Computed values

Task: estimate the r2SCAN+rVV10 shifted to the HSE06 gap result for C20H15BrO3S [P21].
Answer: E_onset (direct absorption, α = 1/μm) 3.86 eV, calculated offset of the absorption onset above the band gap 0.01 eV, E_onset (direct absorption, α = 10/μm) 3.93 eV, α_direct at λ = 589 nm 0.00 per μm and ideal solar cell efficiency for a 0.5 μm thick absorber with direct absorption only 0.1 %

Q: What does r2SCAN shifted to the HSE06 gap give for PbFCl-type ClNdO (remark: 4f levels left out)?
A: The E_onset (direct absorption, α = 1/μm) is 6.70 eV, the calculated offset of the absorption onset above the band gap is 0.64 eV, the E_onset (direct absorption, α = 10/μm) is 6.94 eV, the α_direct at λ = 589 nm is 0.00 per μm and the ideal solar cell efficiency for a 0.5 μm thick absorber with direct absorption only is 0.0 %.

Q: What does r2SCAN+rVV10 shifted to the HSE06 gap give for K2Sc2TeS6 [C2/m]?
A: The E_onset (direct absorption, α = 1/μm) is 2.96 eV, the calculated offset of the absorption onset above the band gap is 0.03 eV, the E_onset (direct absorption, α = 10/μm) is 2.98 eV, the α_direct at λ = 589 nm is 0.00 per μm and the ideal solar cell efficiency for a 0.5 μm thick absorber with direct absorption only is 5.1 %.

Q: What does r2SCAN+U+rVV10 shifted to the HSE06 gap give for AlCl6InV [P-31c]?
A: The E_onset (direct absorption, α = 1/μm) is 3.93 eV, the calculated offset of the absorption onset above the band gap is 0.20 eV, the E_onset (direct absorption, α = 10/μm) is 4.95 eV, the α_direct at λ = 589 nm is 0.00 per μm and the ideal solar cell efficiency for a 0.5 μm thick absorber with direct absorption only is 0.1 %.

Task: estimate the r2SCAN+U shifted to the HSE06 gap result for BCoLiO3 [P-1].
Answer: E_onset (direct absorption, α = 1/μm) 5.06 eV, calculated offset of the absorption onset above the band gap 0.09 eV, E_onset (direct absorption, α = 10/μm) 5.77 eV, α_direct at λ = 589 nm 0.00 per μm and ideal solar cell efficiency for a 0.5 μm thick absorber with direct absorption only 0.0 %

Task: estimate the r2SCAN shifted to the HSE06 gap result for N4Na5Re [Pmmn].
Answer: E_onset (direct absorption, α = 1/μm) 3.50 eV, calculated offset of the absorption onset above the band gap 0.36 eV, E_onset (direct absorption, α = 10/μm) 3.89 eV, α_direct at λ = 589 nm 0.00 per μm and ideal solar cell efficiency for a 0.5 μm thick absorber with direct absorption only 1.2 %

Task: estimate the r2SCAN shifted to the HSE06 gap result for Sr2GaSbO6 [I4/m].
Answer: E_onset (direct absorption, α = 1/μm) 3.86 eV, calculated offset of the absorption onset above the band gap 0.62 eV, E_onset (direct absorption, α = 10/μm) 4.75 eV, α_direct at λ = 589 nm 0.00 per μm and ideal solar cell efficiency for a 0.5 μm thick absorber with direct absorption only 0.2 %

Task: estimate the r2SCAN shifted to the HSE06 gap result for CaGd2O4 [Pnma].
Answer: E_onset (direct absorption, α = 1/μm) 5.26 eV, calculated offset of the absorption onset above the band gap 0.26 eV, E_onset (direct absorption, α = 10/μm) 5.75 eV, α_direct at λ = 589 nm 0.00 per μm and ideal solar cell efficiency for a 0.5 μm thick absorber with direct absorption only 0.0 %

Q: What does r2SCAN+rVV10 shifted to the HSE06 gap give for ClHgO4Tc [C2/m]?
A: The E_onset (direct absorption, α = 1/μm) is 3.86 eV, the calculated offset of the absorption onset above the band gap is 0.16 eV, the E_onset (direct absorption, α = 10/μm) is 4.26 eV, the α_direct at λ = 589 nm is 0.00 per μm and the ideal solar cell efficiency for a 0.5 μm thick absorber with direct absorption only is 0.1 %.

Q: What does r2SCAN shifted to the HSE06 gap give for SrZrSi2O7 [C2]?
A: The E_onset (direct absorption, α = 1/μm) is 6.62 eV, the calculated offset of the absorption onset above the band gap is 0.15 eV, the E_onset (direct absorption, α = 10/μm) is 6.84 eV, the α_direct at λ = 589 nm is 0.00 per μm and the ideal solar cell efficiency for a 0.5 μm thick absorber with direct absorption only is 0.0 %.

Task: estimate the r2SCAN+rVV10 shifted to the HSE06 gap result for O8RaRe2 [P-3m1].
Answer: E_onset (direct absorption, α = 1/μm) 5.54 eV, calculated offset of the absorption onset above the band gap 0.03 eV, E_onset (direct absorption, α = 10/μm) 5.67 eV, α_direct at λ = 589 nm 0.00 per μm and ideal solar cell efficiency for a 0.5 μm thick absorber with direct absorption only 0.0 %

Task: estimate the r2SCAN+rVV10 shifted to the HSE06 gap result for CsLiThBr6 [P-31c].
Answer: E_onset (direct absorption, α = 1/μm) 5.69 eV, calculated offset of the absorption onset above the band gap 0.07 eV, E_onset (direct absorption, α = 10/μm) 5.80 eV, α_direct at λ = 589 nm 0.00 per μm and ideal solar cell efficiency for a 0.5 μm thick absorber with direct absorption only 0.0 %

Q: What does r2SCAN shifted to the HSE06 gap give for Tl2PbZnF6 [R-3]?
A: The E_onset (direct absorption, α = 1/μm) is 4.89 eV, the calculated offset of the absorption onset above the band gap is 0.12 eV, the E_onset (direct absorption, α = 10/μm) is 5.56 eV, the α_direct at λ = 589 nm is 0.00 per μm and the ideal solar cell efficiency for a 0.5 μm thick absorber with direct absorption only is 0.0 %.

Q: What does r2SCAN shifted to the HSE06 gap give for BaO6PdSe [P312]?
A: The E_onset (direct absorption, α = 1/μm) is 3.34 eV, the calculated offset of the absorption onset above the band gap is 0.10 eV, the E_onset (direct absorption, α = 10/μm) is 3.63 eV, the α_direct at λ = 589 nm is 0.00 per μm and the ideal solar cell efficiency for a 0.5 μm thick absorber with direct absorption only is 2.1 %.

Task: estimate the r2SCAN shifted to the HSE06 gap result for Gd4S12Si3 [P21/c].
Answer: E_onset (direct absorption, α = 1/μm) 3.47 eV, calculated offset of the absorption onset above the band gap 0.25 eV, E_onset (direct absorption, α = 10/μm) 4.11 eV, α_direct at λ = 589 nm 0.00 per μm and ideal solar cell efficiency for a 0.5 μm thick absorber with direct absorption only 1.4 %

Q: What does r2SCAN shifted to the HSE06 gap+SOC give for Cs4I5Tl [I4]?
A: The E_onset (direct absorption, α = 1/μm) is 3.82 eV, the calculated offset of the absorption onset above the band gap is 0.00 eV, the E_onset (direct absorption, α = 10/μm) is 3.84 eV, the α_direct at λ = 589 nm is 0.00 per μm and the ideal solar cell efficiency for a 0.5 μm thick absorber with direct absorption only is 0.2 %.